Relaxed structures from a DFT study of randomly placed Ru atoms on Al sites in Al (Fm-3m); 12.0 per 100 lattice sites

They can include metastable forms, forms that only their symmetry keeps from distorting, and reference structures, such as a clean host or a free molecule. Many lattices were held, and may come from another functional. Learned potentials proposed many of the starting structures, and made any amorphous part.

A periodic cell (183 Al and 25 Ru atoms), relaxed in PBEsol with the lattice free:
208
Lattice="3.9144 -9.8727 9.8316 3.8967 -7.9052 -11.7979 13.7398 5.9557 0.016" pbc="T T T"
Al 5.903 -7.957 -9.901
Al 11.844 -5.942 -9.896
Al 17.608 -3.924 -9.878
Al 13.413 -3.826 -9.862
Al 15.628 -2.028 -9.876
Ru 7.922 -6.091 -9.836
Al 10.157 -3.886 -9.841
Ru 5.836 -9.944 -8.162
Al 7.786 -4.039 -8.107
Al 5.917 -5.883 -8.038
Al 9.796 -5.938 -7.987
Al 11.769 -7.952 -7.86
Al 4.043 -7.928 -7.87
Al 7.702 -7.909 -7.912
Al 13.648 -5.792 -7.869
Al 13.53 -2.018 -7.881
Al 9.725 -9.886 -7.822
Al 17.772 -5.855 -7.841
Al 15.692 -3.863 -7.824
Al 15.692 0.025 -7.769
Ru 11.675 -4.045 -7.719
Al 7.44 -9.86 -6.066
Ru 5.881 -7.83 -6.032
Al 15.701 -5.812 -5.963
Al 9.704 -4.033 -5.95
Al 18.004 -3.933 -5.996
Al 9.715 -11.824 -5.886
Al 9.699 -7.901 -5.93
Al 4.127 -5.881 -5.867
Al 11.688 -5.896 -5.878
Ru 1.994 -3.988 -5.856
Al 13.638 -3.906 -5.886
Al 7.877 -1.968 -5.911
Al 15.727 -1.988 -5.896
Al 13.726 -0.021 -5.888
Al 11.741 -9.879 -5.816
Al 13.706 -7.812 -5.845
Al 17.711 -7.784 -5.839
Al 7.684 -5.951 -5.845
Al 6.014 -3.933 -5.802
Al 11.577 -1.998 -5.835
Ru 5.875 -11.957 -5.74
Al 4.14 -7.839 -4.079
Al 9.61 -9.877 -3.953
Al 7.663 -7.876 -3.981
Al 15.754 0.061 -3.984
Al 13.707 1.9 -3.955
Al 9.725 -13.9 -3.932
Al 7.766 -11.847 -3.896
Al 5.916 -9.918 -3.866
Al 13.789 -9.923 -3.878
Al 17.695 -9.923 -3.868
Al 19.581 -7.921 -3.852
Al 15.729 -7.783 -3.921
Ru 5.968 -5.907 -3.861
Al 9.715 -5.873 -3.86
Al 17.714 -5.862 -3.862
Al 13.728 -5.836 -3.866
Al 4.073 -4.034 -3.869
Al 15.787 -3.905 -3.945
Al 13.664 -1.927 -3.88
Al 11.585 -0.01 -3.918
Al 11.769 -11.949 -3.835
Al 11.751 -7.906 -3.846
Al 11.674 -3.881 -3.789
Al 5.941 -1.986 -3.763
Al 9.66 -1.963 -3.78
Al 7.927 0.029 -3.844
Al 7.721 -3.886 -3.606
Ru 15.659 -13.826 -2.128
Ru 7.794 -1.78 -2.064
Ru 7.834 -9.86 -2
Al 9.695 -7.966 -2.026
Al 13.813 -7.859 -1.976
Al 4.076 -5.902 -1.992
Ru 15.685 -5.815 -2.035
Ru 9.839 -4.034 -1.998
Al 13.814 -3.899 -1.958
Al 3.918 -1.977 -2.017
Al 15.816 -1.864 -1.988
Al 5.957 0.107 -1.986
Ru 9.872 0.277 -1.962
Al 11.71 2.106 -1.964
Al 13.677 4.035 -1.953
Al 7.77 -13.919 -1.928
Al 13.848 -11.972 -1.921
Al 9.725 -11.88 -1.927
Al 17.567 -11.911 -1.912
Al 5.939 -11.785 -1.873
Al 21.495 -11.799 -1.908
Al 11.781 -9.942 -1.948
Al 15.698 -9.913 -1.943
Ru 19.6 -9.867 -1.95
Al 5.888 -7.892 -1.947
Al 17.632 -7.881 -1.949
Al 11.688 -5.872 -1.943
Al 7.69 -5.829 -1.944
Al 1.909 -3.958 -1.949
Al 17.643 -3.879 -1.946
Al 13.712 0.031 -1.923
Al 9.856 -15.756 -1.81
Ru 5.7 -3.893 -1.754
Al 11.42 -1.887 -1.834
Al 11.754 -13.921 -1.703
Al 7.946 -3.67 -0.323
Al 8.054 -0.093 -0.179
Al 13.783 -9.887 -0.052
Al 5.876 -9.826 -0.061
Al 7.842 -7.901 -0.077
Al 11.726 -7.894 -0.077
Al 19.541 -7.915 -0.058
Ru 3.979 -7.847 -0.066
Al 9.725 -5.89 -0.104
Al 13.779 -5.858 -0.077
Al 11.646 -3.884 -0.077
Al 15.769 -3.9 -0.058
Al 13.712 -1.95 -0.09
Al 2.003 -1.915 -0.105
Al 5.94 -1.928 -0.132
Al 9.783 2.193 -0.106
Al 7.733 -15.797 -0.004
Ru 9.641 -13.752 -0.019
Al 7.815 -11.888 -0.012
Al 11.694 -11.846 0.003
Ru 15.709 -11.641 0.028
Al 9.703 -9.862 -0.049
Al 17.653 -9.895 -0.021
Al 15.672 -7.826 -0.031
Al 5.853 -5.865 0.013
Al 17.611 -5.931 -0.043
Al 3.911 -3.882 -0.018
Al 11.611 0.048 -0.032
Al 15.788 -0.012 -0.028
Al 4.004 0.054 -0.015
Al 13.619 2.075 -0.021
Ru 11.794 4.019 -0.04
Al 6.011 2.033 0.06
Ru 9.876 -1.929 0.269
Al 9.757 -11.899 1.944
Al 13.802 -11.902 1.902
Al 5.803 -7.915 1.929
Al 1.933 -3.943 1.866
Al 13.738 -3.932 1.889
Al 17.675 -3.939 1.886
Al 7.89 -2.002 1.937
Al 15.76 -1.996 1.921
Al 5.918 -0.017 1.939
Al 13.736 0.041 1.921
Al 11.649 2.169 1.899
Al 7.82 -13.877 1.998
Al 5.878 -11.909 2.039
Al 7.817 -9.871 2.029
Al 11.802 -9.878 1.984
Al 15.606 -9.858 2.016
Al 9.822 -7.923 1.961
Al 13.685 -7.88 2.031
Al 17.651 -7.918 2.038
Al 3.917 -5.954 1.972
Al 7.862 -5.934 1.953
Al 11.724 -5.911 1.956
Al 5.914 -3.93 1.982
Al 9.797 -3.934 1.977
Al 3.924 -2.035 1.972
Al 11.792 -1.977 1.983
Al 9.825 0.01 1.999
Al 15.694 -5.917 2.056
Ru 13.619 -9.942 3.884
Al 7.839 -11.943 4.022
Al 5.815 -9.867 4.007
Al 9.827 -9.85 4.039
Al 3.873 -7.992 4.023
Al 7.844 -7.91 4.011
Al 15.537 -7.905 3.995
Al 17.678 -5.955 4.012
Al 5.818 -5.947 3.976
Al 7.885 -3.991 3.971
Al 15.728 -3.955 3.991
Al 3.733 -3.936 4.003
Al 13.784 -1.985 4.01
Al 15.684 -0.038 4.001
Al 11.807 0.069 3.964
Al 11.761 -7.905 4.109
Al 9.889 -6.018 4.124
Al 13.676 -5.778 4.088
Al 11.82 -3.94 4.113
Al 9.873 -1.986 4.072
Al 5.819 -11.913 5.892
Al 7.886 -9.882 5.933
Al 5.757 -7.982 5.92
Ru 9.705 -7.975 5.915
Al 13.7 -7.842 5.923
Al 7.83 -5.965 5.915
Al 3.827 -5.905 5.932
Ru 11.803 -5.903 5.877
Al 15.685 -5.84 5.892
Ru 13.801 -3.777 5.925
Al 15.721 -2.082 5.943
Al 9.842 -3.974 5.956
Ru 17.629 -4.025 5.963
Al 11.877 -1.928 5.968
Al 5.822 -9.843 7.834
Al 7.869 -7.864 7.827
Al 11.802 -7.78 7.763
Al 9.904 -5.995 7.777
Al 13.721 -5.749 7.763
Al 11.838 -4.003 7.77
Al 3.825 -7.973 7.897
Al 15.675 -3.944 7.933

A periodic cell (183 Al and 25 Ru atoms), relaxed in PBEsol with the lattice free:
208
Lattice="3.9513 -7.8662 -11.7921 -11.784 3.9519 -7.8505 7.8628 11.8161 -3.9551" pbc="T T T"
Al -0.051 6.12 -21.705
Al -1.887 3.954 -21.571
Al -3.947 0.074 -19.667
Al -3.902 3.933 -19.66
Al 0.078 3.949 -19.651
Al -5.921 -2.071 -19.649
Al -1.91 1.983 -19.641
Al 2.004 5.928 -19.607
Al -1.921 5.958 -19.647
Al -0.018 7.911 -19.628
Ru -0.099 1.991 -17.864
Al -5.827 -3.957 -17.773
Al -3.901 -2.009 -17.777
Al -7.895 -2.17 -17.749
Al -5.943 -0.012 -17.746
Al -1.883 0.051 -17.711
Al -3.963 2 -17.676
Al 5.904 3.959 -17.697
Al -3.929 5.902 -17.694
Ru 3.954 5.911 -17.651
Al 2.061 7.875 -17.698
Al 0.034 9.904 -17.662
Al 3.833 1.854 -17.622
Al -1.817 3.929 -17.642
Al 0.023 5.963 -17.625
Al -1.996 7.942 -17.625
Al 1.827 3.817 -17.505
Al 0.292 0.161 -15.965
Al -5.827 -2.038 -15.776
Al -7.812 -0.087 -15.769
Al -3.835 0.019 -15.76
Al -1.726 2.056 -15.806
Al -3.911 3.934 -15.783
Al 3.912 3.981 -15.774
Al -1.922 -5.857 -15.682
Al 0.046 -3.934 -15.694
Al 1.988 -1.975 -15.722
Al -1.783 -1.907 -15.731
Al 3.802 -0.001 -15.725
Al -5.978 2.042 -15.747
Ru 2.137 1.993 -15.68
Al 5.939 1.966 -15.739
Al 7.874 3.942 -15.654
Ru 0.001 4.155 -15.682
Al -1.897 5.93 -15.703
Al 5.881 5.929 -15.747
Al 2 5.964 -15.743
Al 3.965 7.831 -15.702
Al -3.987 7.918 -15.72
Al 0.108 7.96 -15.695
Al 2.092 9.837 -15.661
Al -1.952 9.901 -15.729
Al -3.841 -3.968 -15.638
Ru 0.052 -1.869 -13.851
Al 0.208 2.069 -13.942
Al -1.895 -3.932 -13.751
Al 1.988 -3.88 -13.768
Ru 3.944 -1.933 -13.771
Al 1.956 0.015 -13.809
Al 5.794 0.014 -13.785
Al -5.841 0.078 -13.772
Al -1.739 0.076 -13.832
Al -7.931 1.999 -13.814
Al -3.849 2.042 -13.83
Al 3.852 2.036 -13.767
Al 7.923 2.017 -13.755
Al -5.968 3.937 -13.799
Al 1.961 3.943 -13.836
Al -1.812 3.953 -13.776
Al -3.921 5.837 -13.796
Al 0.118 5.965 -13.794
Al -5.966 7.827 -13.796
Al -1.944 7.878 -13.79
Al -3.947 9.96 -13.808
Al -1.951 11.855 -13.758
Al 0.093 -5.99 -13.687
Al -3.863 -1.907 -13.75
Al 5.761 4.019 -13.688
Ru 1.929 7.903 -13.749
Al 3.94 9.701 -13.729
Al 0.121 9.852 -13.743
Ru 9.723 3.958 -13.625
Al 7.845 5.9 -13.621
Al 3.795 5.979 -13.632
Al 5.969 7.731 -13.595
Al 0.032 -3.927 -11.855
Al 3.902 -3.898 -11.873
Al 1.914 -1.957 -11.877
Al 5.783 -1.93 -11.858
Al 3.813 0.005 -11.89
Al 0.111 0.156 -11.857
Ru 2.058 1.989 -11.854
Al -3.943 7.835 -11.86
Ru 7.973 7.917 -11.853
Al -5.887 9.86 -11.852
Al -2.048 13.865 -11.877
Al -1.854 -1.939 -11.831
Al -3.845 0.063 -11.776
Al -9.834 1.903 -11.769
Al 5.872 1.931 -11.842
Al -1.894 1.984 -11.755
Al 0.115 3.805 -11.775
Al 7.812 3.937 -11.807
Al -7.914 3.967 -11.795
Al -5.882 5.829 -11.782
Al -1.83 5.858 -11.795
Al 9.814 5.92 -11.847
Al 2.032 9.81 -11.761
Al -1.926 9.851 -11.829
Al 0.137 11.816 -11.799
Al -4.017 11.86 -11.824
Al 2.015 -6.061 -11.711
Al -7.72 0.058 -11.7
Al -5.795 2.049 -11.742
Al -3.812 3.943 -11.668
Al 3.75 4.005 -11.725
Ru 5.75 5.809 -11.735
Al 3.885 7.838 -11.739
Al 0.111 7.894 -11.709
Al 1.849 6.012 -11.588
Al 7.804 5.991 -9.99
Al -0.015 13.88 -9.957
Al 5.743 -0.001 -9.861
Al 1.887 0.087 -9.865
Ru -3.845 2.034 -9.851
Al 3.819 1.969 -9.865
Al 5.85 3.978 -9.865
Ru -0.127 5.947 -9.927
Al -1.943 7.873 -9.882
Al 6.049 7.896 -9.894
Al 9.785 7.871 -9.887
Al -3.9 9.868 -9.862
Al -1.952 11.891 -9.863
Al 1.945 -3.925 -9.837
Al -0.017 -2.04 -9.773
Al 3.812 -1.896 -9.762
Al -1.978 0.004 -9.837
Al -5.734 0.148 -9.788
Ru -0.107 1.756 -9.808
Al 1.648 3.809 -9.752
Al -9.891 3.924 -9.847
Al -5.845 3.942 -9.767
Al -7.908 5.844 -9.777
Al -3.884 5.946 -9.786
Al 3.952 6.045 -9.788
Al -5.9 7.856 -9.833
Al 3.981 9.811 -9.833
Al 0.076 9.885 -9.799
Al 2.018 11.97 -9.801
Al -7.874 2.066 -9.74
Al -1.647 3.873 -9.731
Ru 2.078 8.023 -9.735
Al 1.798 5.94 -8.07
Ru 5.891 10.009 -8.054
Al 0 7.845 -7.983
Al -1.938 -2.013 -7.883
Al 1.887 -1.945 -7.854
Al -0.082 0.041 -7.858
Ru 3.814 0.022 -7.853
Al 1.84 1.949 -7.909
Al 5.766 1.904 -7.893
Al -1.879 2.016 -7.862
Al -3.81 3.875 -7.885
Ru -7.754 3.983 -7.881
Al 3.845 4.007 -7.921
Al -1.793 5.832 -7.911
Al -5.863 5.874 -7.861
Ru 8.06 7.777 -7.922
Al 4.08 7.99 -7.895
Al 3.969 11.836 -7.934
Al -3.909 0.125 -7.819
Al -5.817 2.066 -7.848
Al 5.975 6.077 -7.829
Al -3.812 7.905 -7.799
Al 1.981 9.837 -7.84
Al -0.068 11.853 -7.752
Al -1.973 9.78 -7.74
Ru 0.034 3.887 -7.638
Al 7.633 9.669 -6.128
Al -3.792 5.895 -5.994
Al -0.011 5.886 -5.956
Al 3.891 5.941 -5.95
Ru -1.864 7.685 -6.019
Al 4.121 9.789 -5.953
Al 5.96 11.789 -5.996
Al 1.924 0.028 -5.927
Al -1.985 0.103 -5.888
Al 3.815 1.927 -5.922
Al -1.918 3.85 -5.881
Al -5.843 3.911 -5.909
Al 1.911 3.931 -5.876
Al 1.925 7.875 -5.876
Al -0.02 -2.04 -5.83
Ru -3.922 2.036 -5.846
Al 0.092 2.001 -5.797
Ru 5.831 7.76 -5.812
Al -0.005 0.035 -3.984
Al -2.006 2.028 -3.916
Ru 2.008 1.989 -3.866
Al 3.848 3.885 -3.932
Al 1.852 5.966 -3.915
Al 4.004 7.916 -3.947
Al 5.942 9.969 -3.93
Al 0.019 3.933 -3.827
Al 0.019 1.883 -1.961
Al 1.916 3.903 -1.971
Al 3.936 5.914 -2.037
Ru -0.004 -0.053 -0.14

A periodic cell (183 Al and 25 Ru atoms), relaxed in PBEsol with the lattice free:
208
Lattice="0.0644 7.8581 11.8242 0.005 -11.8376 7.9164 15.6873 0.035 0.0623" pbc="T T T"
Al 7.849 -0.034 0.097
Al 11.762 -0.083 0.152
Al 0.068 -2.017 1.951
Al 3.809 -1.986 2.003
Ru 11.993 -1.952 2.013
Ru 7.722 -1.936 1.98
Al 5.9 -0.076 2.016
Al 1.896 -0.024 2.032
Al 9.812 -0.003 2.027
Al 13.796 -0.021 2.046
Al 9.853 -2.107 3.632
Ru 0.093 -3.89 3.75
Al 7.922 -3.873 3.79
Al 11.814 -3.914 3.82
Al 11.82 -0.144 3.928
Al 7.86 -0.048 3.925
Al 2.003 2.005 3.928
Al 9.823 1.986 3.913
Al 5.841 2.068 3.943
Al 3.895 -3.93 3.982
Al 1.815 -2.02 4.035
Al 5.952 -2.005 3.986
Al 13.901 -1.984 4.041
Al 0.035 0.014 4.016
Al 3.925 -0.016 3.971
Al 13.772 2.012 3.962
Al 14.045 -4.033 5.729
Al 11.859 -5.808 5.845
Al 1.745 -3.969 5.838
Al 1.815 -7.782 5.944
Al 5.894 -7.799 5.924
Ru 0.105 -5.892 5.94
Al 9.873 -0.101 5.939
Al 11.786 1.879 5.945
Al 0.095 2.001 5.924
Al 7.867 2.003 5.924
Al 9.812 -7.751 6.034
Al 13.846 -7.708 5.973
Al 3.917 -5.925 5.951
Al 7.815 -5.816 6.019
Al 5.924 -3.944 6.045
Al 9.822 -3.948 5.992
Al 11.823 -2.072 6.013
Al 3.919 -2.038 5.965
Al 7.901 -2.041 5.994
Ru 0.047 -1.843 6.02
Al 1.972 -0.042 5.986
Al 5.889 -0.002 6.001
Al 13.759 -0.045 6.028
Al 13.817 3.975 6.007
Al 3.925 2.055 6.058
Al 2.091 3.927 6.142
Ru 2.021 1.838 7.771
Al 13.711 -9.808 7.949
Al 1.907 -9.728 7.904
Al 11.769 -7.646 7.944
Al 1.788 -6.082 7.906
Al 0.021 -3.955 7.883
Ru 7.868 -3.82 7.876
Al 1.923 -2.024 7.929
Al 9.878 -2.03 7.915
Al 13.802 -1.952 7.895
Al 3.866 -0.085 7.933
Al 0.078 0.048 7.9
Al 9.888 1.873 7.895
Al 5.916 2.043 7.92
Al 11.828 3.902 7.901
Al 7.951 3.982 7.897
Al 3.839 -11.805 7.955
Al 5.847 -9.814 7.972
Al 9.812 -9.805 8.022
Ru 15.528 -8.047 7.954
Al 3.909 -7.857 7.995
Al 13.968 -5.953 7.979
Al 11.902 -4.088 8.009
Al 3.858 -3.99 8.018
Al 5.881 -2.024 7.977
Ru 11.761 -0.063 7.978
Al 7.852 0.007 7.953
Al 13.713 1.857 7.961
Al 0.055 3.755 7.97
Ru 4.094 4.075 7.96
Al 9.667 -5.791 8.08
Al 7.774 -7.791 8.164
Al 5.988 -5.879 8.18
Al 3.913 2.016 9.69
Al 1.98 3.709 9.679
Ru 3.918 -2 9.843
Al 5.85 -0.028 9.833
Al 1.891 0.08 9.766
Al 0.11 5.958 9.803
Al 3.898 -9.857 9.894
Al 7.737 -9.817 9.937
Al 11.824 -9.825 9.929
Al 0.094 -9.716 9.851
Ru 2.088 -8.03 9.9
Ru 5.755 -7.992 9.895
Al 13.771 -7.809 9.885
Al 9.866 -7.749 9.912
Al 3.73 -6.013 9.941
Ru 11.867 -5.904 9.914
Al 1.943 -3.915 9.929
Al 5.996 -3.868 9.879
Al 9.813 -3.933 9.915
Al 7.968 -1.985 9.878
Al 11.834 -1.956 9.896
Al 9.884 -0.11 9.896
Al 13.743 -0.039 9.907
Al 11.745 1.855 9.881
Al 7.923 2.019 9.913
Al 13.731 3.884 9.866
Al 5.92 3.97 9.885
Al 9.905 4 9.892
Al 3.938 5.907 9.868
Al 7.955 5.922 9.882
Al 11.827 5.945 9.856
Al 0.265 -6.135 9.997
Al 13.798 -3.977 9.964
Al 15.651 -1.932 10.049
Ru 15.538 1.935 9.958
Ru 7.925 -5.844 10.085
Al 7.822 -7.805 11.743
Al 5.886 -5.973 11.666
Al 3.921 -3.937 11.747
Al 3.856 0.027 11.716
Al 0.062 3.849 11.673
Al 2 5.837 11.743
Al 3.799 -7.826 11.84
Al 11.808 -7.822 11.828
Al 9.898 -5.889 11.808
Al 7.885 -3.901 11.85
Al 11.818 -3.902 11.77
Al 5.777 -1.933 11.774
Al 2.031 -1.84 11.792
Al 1.883 1.889 11.821
Al 0.251 -7.825 11.938
Al 13.739 -5.957 11.853
Al 0.08 -3.961 11.871
Ru 9.827 -2.037 11.911
Ru 13.762 -2.003 11.902
Al 7.936 -0.104 11.858
Al 11.834 -0.138 11.914
Al 15.664 0.035 11.901
Al 5.866 1.965 11.876
Al 9.865 1.974 11.866
Al 13.779 1.988 11.856
Al 3.884 3.862 11.859
Al 5.923 5.879 11.882
Al 13.811 5.87 11.874
Ru 2.051 -5.816 11.983
Al 7.96 3.99 12.002
Al 11.855 3.963 12.044
Al 9.917 5.79 12.208
Al 2.076 -3.901 13.735
Ru 1.851 0.073 13.738
Al 9.89 -7.85 13.825
Al 5.827 -3.899 13.814
Al 9.918 -3.921 13.815
Al 13.765 -3.94 13.794
Al 11.878 -2.068 13.846
Al 0.072 -1.954 13.759
Al 7.932 -2.02 13.832
Al 9.931 -0.168 13.841
Al 5.912 -0.058 13.832
Al 7.941 1.871 13.787
Ru 9.894 3.683 13.794
Al 1.973 3.846 13.828
Al 5.891 3.953 13.837
Al 5.87 -7.812 13.89
Al 0.178 -5.89 13.88
Al 3.905 -5.912 13.866
Al 7.875 -5.877 13.856
Al 11.864 -5.848 13.917
Al 3.819 -1.744 13.875
Al 13.742 -0.052 13.866
Al 3.847 1.77 13.903
Al 11.828 1.91 13.862
Al 13.9 3.926 13.935
Al 15.675 1.979 13.974
Ru 13.64 1.914 15.711
Al 5.899 -5.874 15.849
Al 9.933 -5.818 15.826
Ru 11.875 -3.962 15.786
Al 0.291 -3.893 15.829
Al 7.882 -3.894 15.845
Al 5.81 -1.926 15.823
Al 2.02 -1.677 15.763
Al 7.99 -0.052 15.801
Al 11.873 0.017 15.835
Al 15.652 0.129 15.822
Al 1.941 1.885 15.784
Al 5.979 1.956 15.78
Al 9.846 1.995 15.782
Al 2.072 -5.932 15.938
Al 13.83 -5.839 15.858
Al 3.782 -3.846 15.875
Al 9.973 -2.071 15.893
Al 13.822 -2.071 15.875
Ru 4.073 0.073 15.872
Al 5.911 -3.92 17.788
Al 13.715 -3.943 17.811
Al 0.11 -1.994 17.768
Al 3.869 -1.878 17.791
Al 7.919 -1.919 17.85
Al 11.868 -1.936 17.808
Ru 2.049 -3.973 17.925
Al 9.948 -3.957 17.865
Al 0.136 -3.975 19.732
